Calculated properties

Si vacancy near the interface of nitrided SiO2 on Si(110), Δz = 2.7 Å into Si from interface 1, site with coordination 4 (all Si) by HSE06 (remark: one site in one model; a nearby site is lower; a lower state of another sort isn't counted; the defect moves or rebonds away from this site; includes a wider rearrangement of the stack; its rebonding leaves an atom further out short of a bond; this method missed its lab check) → effective correlation energy U (negative for negative-U behavior), charge state -1 -0.15 eV
Ni2Si (Pnma), Pd_i diffusion, lattice parameters b < a < c by r2SCAN → Bader charge on Pd at the saddle point -1.02 e, Pd magnetic moment at the saddle point 0 μB, relaxation volume ΔV_rel at the transition state 26.4 Å3, d_min(Pd-Si) at the TS 2.17 Å, d_min(Pd-Ni) at the TS 2.24 Å
gaseous Ti(CF3)4, name: tetrakis(trifluoromethyl)titanium by G0W0@ωB97X-D3(BJ)//ωB97X-D3(BJ) (remark: not checked against measurements) → electron binding energy of occupied level 7, numbered downward from the highest with degenerate levels taken together 20.1 eV, electron binding energy of occupied level 8, numbered downward from the highest with degenerate levels taken together 20.5 eV, electron binding energy of occupied level 9, numbered downward from the highest with degenerate levels taken together 23.7 eV, electron binding energy of occupied level 10, numbered downward from the highest with degenerate levels taken together 38.5 eV
a Si dangling bond (backed by two Si and one Ge) near the interface of SiO2 on Si0.75Ge0.25(110) strained to Si, 0.8 Å into the Si0.75Ge0.25 from interface 2, total charge 0, reaction: Si• + HF → Si-F + H by r2SCAN (remark: one path at one site in one model; the released atom ends up bonded, not free; not checked against measurements) → initial-state energy on the reaction path, measured from the bare neutral dangling bond and isolated HF -0.09 eV, relative energy of the transition state (zero: separated neutral dangling bond and HF gas molecule) 1.24 eV, final-state energy, EFS, with the bare neutral dangling bond and HF in the gas phase as the energy zero -0.07 eV
RuAl (Pm-3m), La migration by the vacancy mechanism, on Al's site, paired with a vacancy of Al by PBEsol on r2SCAN geometries (remark: not checked against measurements; a structure wasn't relaxed in its final electronic state; an upper bound; activation energies built on it missed their lab check) → 3D migration barrier 3.75 eV, highest saddle-point energy for solute jumps, relative to the most stable solute–vacancy pair 1.84 eV
reaction of HF with Si(GeH3)(OH)2–GeH3 (model compound for SiGe) that cleaves the Si–Ge linkage in aqueous solution, extra explicit waters: 4, etchant: 1 M, mechanism: associative by LC-ωPBE-D3(BJ)/SMD//B3LYP-D4 (remark: this method missed its lab check) → complexation free energy at 25 °C (reactant complex minus separated reactants) 23.4 kJ mol⁻¹, ΔG‡(TS1) relative to separated reactants (Si–F formation + 3 H transfers, 25 °C) 56.3 kJ mol⁻¹, ΔG of the first intermediate (adduct) vs. separated reactants at 25 °C 48.5 kJ mol⁻¹, free energy of the second transition state (Si–Ge bond breaking) relative to the isolated reactants at 25 °C 69.1 kJ mol⁻¹, Gibbs energy of the 2nd intermediate with respect to the infinitely separated reactants at 25 °C (bond ruptured, new group attached to the centre) 59.3 kJ mol⁻¹, G(product complex) − G(separated reactants) at 25 °C -81.1 kJ mol⁻¹
Ti3SiC2 (P63/mmc), Sb_C center by PBEsol on r2SCAN geometries (remark: not checked against measurements) → heat of solution of antimony (references: bulk Sb, diamond-phase carbon) 6.60 eV
Mo-site Ca in free-standing 2H-MoS2 single layer by rev-vdW-DF2 (remark: a lower bound, as the guest's own compounds aren't counted; not checked against measurements) → formation energy of the neutral defect under Mo-rich conditions, with μ_Ca referenced to fcc Ca 3.00 eV, formation energy of the neutral defect under S-rich conditions, with μ_Ca referenced to fcc Ca 0.32 eV
MgO, Pt_Mg center, spin magnetic moments of 1 and 2 μB in charge states +1 and 0, respectively by DD-r2SCAN + one-dimensional multiphonon theory with HSE06 coupling (remark: the carrier changes its orbital on the way; other routes probably dominate; such values missed their lab check badly, and real capture can be far faster) → direct multiphonon-emission cross section for conduction-band electron capture at 300 K, q = +1 1.2e-23 cm²
SiC (P63mc), Li occupying an interstitial site at a (5,3)-type triple Shockley fault lying in the (0001) plane, 4H polytype, Zhdanov notation read towards the Si face, charge state +1 by r2SCAN (VASP) → Bader atomic charge of Li, minimum-energy site close to the fault's middle 0.8 e, minimum Li–C separation, lowest-energy site near the fault center 1.887 Å
the aqueous cleavage of the Si-O bond of Si(OH)2F-OSi(OH)3 (a cluster model of SiO2) by water, 2 further explicit waters, in pure water, associative path by LC-ωPBE-D3(BJ)/SMD//B3LYP-D4 (remark: this method missed its lab check) → G(product complex) − G(separated reactants) at 25 °C 23.4 kJ mol⁻¹
c-boron nitride, substitutional copper on the boron site, net spin 3 μB at charge +1 and 2 μB at charge 0 by HSE06 (remark: such barriers missed their lab check, and real ones can be far lower) → classical h⁺ capture barrier (CCD curve crossing, q_initial = 0) 0.07 eV, ΔEb for h⁺ capture (Marcus), initial charge state 0 0.07 eV